First-principles data

- Ge (Fd-3m), Fe on an interstitial site at the Shockley partial with a 30° angle between Burgers vector and dislocation line, Burgers vector 1/6⟨112⟩, line along ⟨110⟩, glide plane (111), core structure: glide set, with its core atoms paired along the line, one defect per 16.1 Å of line: DFT-r2SCAN Fe nearest-neighbour distance at the dislocation core (q = -1) 2.33 angstrom, Loewdin partial charge of the iron atom at the dislocation core, for overall defect charge -1 0.78 e, m_Hirshfeld(Fe) at the dislocation core, q = -1 2.73 Bohr magnetons, core-centre distance of the minimum-energy site, charge -1 1.0 angstrom, excess Voronoi volume of its most stable site in the clean dislocation core, for charge state -1 1.6 %
- 2H-WSe2 (P63/mmc) with Br on 2.08% of the Se sites (6.7×10²⁰ cm⁻³), bulk layered crystal, periodic array of neutral dopants, at the undoped r2SCAN+rVV10 lattice, no spin-orbit coupling: LAK on r2SCAN+rVV10 geometries (remark: not checked against measurements) net magnetisation per impurity atom 0.18 Bohr magnetons, Br local moment 0.01 Bohr magnetons, spin magnetic moment on the atoms coordinating Br 0.15 Bohr magnetons
- Hf(NEtMe)4 adsorbed on hydroxylated bixbyite In2O3(111), with 3.4 bridging OH per nm², coverage 0.56 per nm², intact: RPBE-D3//r2SCAN+rVV10 (remark: not checked against measurements; at best metastable, as a reacted form is lower in r2SCAN+rVV10; a bond of the surface opens) adsorption energy (negative if bound) -1.47 eV
- clean InP(110) surface, etch step (*P)2(*PBr)InBr → the surface without it + InBr(g) (InBr leaving; once the site has reacted with 1 Br2), 1.47 nm² cell: transition-state theory on rev-vdW-DF2//r2SCAN+rVV10 (remark: not checked against measurements; a lower path may exist; a spin crossing wasn't calculated; the products lie above the transition state; this method's largest rise lies between other states) log10 k for crossing the barrier at 25 °C (k in s⁻¹) -19.6, log10 k for crossing the barrier at 250 °C (k in s⁻¹) -5.1, log10 k for crossing the barrier at 600 °C (k in s⁻¹) 2.6
- strontium- and titanium-codoped wurtzite AlN, with 4.17% and 4.17% of cation sites occupied, respectively, stress-free, one quasi-random Al44Sr2Ti2N48 cell, uniform polarization reversal through the layered hexagonal structure: DFT (LDA) (remark: the same calculation in r2SCAN+rVV10 missed its lab check; real films switch at far lower fields) ideal coercive field from the steepest point of the switching energy profile, forward 26.0 MV/cm, intrinsic coercive field from the maximum slope of the switching path, backward 26.4 MV/cm
- monoclinic HfO2 (P21/c), S on O's site next to Ti on Hf's site, charge 0, on the O site with 4 Hf at 2.14 to 2.25 Å, atom: S with 1 Ti at 2.29 Å, 3 Hf at 2.48 to 2.49 Å and 6 O at 2.72 to 2.93 Å, part of the defect: r2SCAN ΔSCF (remark: such values missed their lab check, which had only other elements) S 2p binding energy minus that of sulfur substituting for oxygen in charge state 0 0.33 eV, initial-state S 2p binding-energy shift with respect to the S_O defect with charge 0 0.37 eV, final-state component of the S 2p CLS (vs. S_O with q = 0) -0.04 eV
- clean RuAl(110) surface, N atom (in C8H24N4Ta; bonded to 2 C and Ta; N-C 1.45 Å, N-Ta 2.04 Å) of reacted Ta(NMe2)5 (split into C8H24N4Ta (on Al and Ru), C2H5N (on Al and Ru) and H (on Ru)), coverage 1.00 per nm²: r2SCAN ΔSCF on r2SCAN+rVV10 geometries (remark: not checked against measurements; other products may be lower; the hole is probably overscreened in this small cell; a charge-transfer final state, so the main line may lie higher) core-level N 1s binding-energy shift (relative to N bonded to 2 C and Ta in gaseous Ta(NMe2)5, a mean over 5 such atoms, after adding the adsorbate-free surface's work function) 0.16 eV, final-state (screening) part of the N 1s shift (relative to N bonded to 2 C and Ta in gaseous Ta(NMe2)5, a mean over 5 such atoms, after adding the adsorbate-free surface's work function) -1.60 eV
- amorphous form of InGaZnO4, Zn atom (bonded to 4 O; 3.33 Å from the defect) at an O vacancy with one H 4.2 Å away (charge -1; as H on metal; the missing O was bonded to 2 In, 1 Ga and 1 Zn; the metals nearest to the vacant site are In at 1.6 Å, In at 2.0 Å, Zn at 2.2 Å, Ga at 3.3 Å and Ga at 3.4 Å): LAK on r2SCAN geometries (remark: such values missed their lab check; a learned potential made the glass; metals trap two of the electrons, and in HSE06 such forms are almost never as stable as charge +1) ⁶⁷Zn quadrupole coupling constant (C_Q) 19.1 MHz